neutral Sc atom interacting with a neutral Ta atom in vacuum, lowest state found, φ defined by V(r) = (Z_1Z_2e²/4πε_0r)φ(r) by scalar-relativistic r²SCAN (remark: not checked against measurements) => screening function (0.7 Å apart) 0.0197, screening function (0.8 Å apart) 0.0132, screening function (0.9 Å apart) 0.00888
neutral Cr atom interacting with a neutral Br atom in vacuum, lowest state found, φ defined by V(r) = (Z_1Z_2e²/4πε_0r)φ(r) by scalar-relativistic r²SCAN (remark: not checked against measurements) => screening function (2 Å apart) -0.000412
neutral Ge atom interacting with a neutral Ag atom in vacuum, lowest state found, φ defined by V(r) = (Z_1Z_2e²/4πε_0r)φ(r) by scalar-relativistic r²SCAN (remark: not checked against measurements) => screening function (1.3 Å apart) 0.00240, screening function (1.4 Å apart) 0.00159, screening function (1.5 Å apart) 0.00104, screening function (1.6 Å apart) 0.000644, screening function (1.8 Å apart) 0.000171, screening function (2 Å apart) -6.02e-05
an isolated pair of neutral S and La atoms, lowest electronic state found, the interaction energy over the bare nuclei's repulsion by scalar-relativistic r²SCAN (remark: not checked against measurements; r2SCAN's free La atom has a configuration that isn't the lowest in CCSD(T)) => screening function (1 Å apart) 0.0122, screening function (1.1 Å apart) 0.00905, screening function (1.2 Å apart) 0.00654, screening function (1.3 Å apart) 0.00460, screening function (1.4 Å apart) 0.00315, screening function (1.5 Å apart) 0.00204
neutral Sc atom interacting with a neutral Xe atom in vacuum, lowest state found, φ defined by V(r) = (Z_1Z_2e²/4πε_0r)φ(r) by scalar-relativistic r²SCAN (remark: not checked against measurements) => screening function (1.2 Å apart) 0.00665, screening function (1.3 Å apart) 0.00512, screening function (1.4 Å apart) 0.00394, screening function (1.5 Å apart) 0.00301, screening function (1.6 Å apart) 0.00229, screening function (1.8 Å apart) 0.00131
neutral Y atom interacting with a neutral Tl atom in vacuum, lowest state found, φ defined by V(r) = (Z_1Z_2e²/4πε_0r)φ(r) by scalar-relativistic r²SCAN (remark: not checked against measurements) => screening function (0.8 Å apart) 0.0126, screening function (0.9 Å apart) 0.00869, screening function (1 Å apart) 0.00609
an isolated pair of neutral Si and Ta atoms, lowest electronic state found, the interaction energy over the bare nuclei's repulsion by scalar-relativistic r²SCAN (remark: not checked against measurements; lacks spin-orbit coupling, which matters here) => screening function (1.5 Å apart) 0.00112, screening function (1.6 Å apart) 0.000631, screening function (1.8 Å apart) 1.3e-06, screening function (2 Å apart) -0.000325, screening function (2.2 Å apart) -0.000475
neutral C atom interacting with a neutral Ba atom in vacuum, lowest state found, φ defined by V(r) = (Z_1Z_2e²/4πε_0r)φ(r) by scalar-relativistic r²SCAN (remark: not checked against measurements) => screening function (0.15 Å apart) 0.337, screening function (0.2 Å apart) 0.258, screening function (0.25 Å apart) 0.200, screening function (0.3 Å apart) 0.158, screening function (0.35 Å apart) 0.128, screening function (0.4 Å apart) 0.106
neutral Ge atom interacting with a neutral In atom in vacuum, lowest state found, φ defined by V(r) = (Z_1Z_2e²/4πε_0r)φ(r) by scalar-relativistic r²SCAN (remark: not checked against measurements) => screening function (1.4 Å apart) 0.00173, screening function (1.5 Å apart) 0.00118, screening function (1.6 Å apart) 0.000788, screening function (1.8 Å apart) 0.000296, screening function (2 Å apart) 3.66e-05, screening function (2.2 Å apart) -0.000138
an isolated pair of neutral Zr and Tc atoms, lowest electronic state found, the interaction energy over the bare nuclei's repulsion by scalar-relativistic r²SCAN (remark: not checked against measurements; r2SCAN's free Zr atom has a configuration that isn't the lowest in CCSD(T); r2SCAN's free Tc atom has a configuration that isn't the lowest in CCSD(T)) => screening function (1.6 Å apart) 9.91e-05, screening function (1.8 Å apart) -0.000239, screening function (2 Å apart) -0.000346
neutral Li atom interacting with a neutral Br atom in vacuum, lowest state found, φ defined by V(r) = (Z_1Z_2e²/4πε_0r)φ(r) by scalar-relativistic r²SCAN (remark: not checked against measurements) => screening function (0.1 Å apart) 0.487, screening function (0.125 Å apart) 0.423, screening function (0.15 Å apart) 0.368, screening function (0.2 Å apart) 0.280, screening function (0.25 Å apart) 0.219, screening function (0.3 Å apart) 0.177
neutral O atom interacting with a neutral Ni atom in vacuum, lowest state found, φ defined by V(r) = (Z_1Z_2e²/4πε_0r)φ(r) by scalar-relativistic r²SCAN (remark: not checked against measurements) => screening function (0.9 Å apart) 0.0110, screening function (1 Å apart) 0.00651, screening function (1.1 Å apart) 0.00325, screening function (1.2 Å apart) 0.000993, screening function (1.3 Å apart) -0.000498, screening function (1.4 Å apart) -0.00142